1. Si substituting for Al at the Σ11 (113)[1-10] symmetric tilt grain boundary in L12 Al3Sc, solute concentration per unit boundary area: 0.9 nm⁻²: RPBE (remark: not checked against measurements) segregation energy from the same sort of site in bulk Al3Sc (negative if bound) at the most stable site -0.29 eV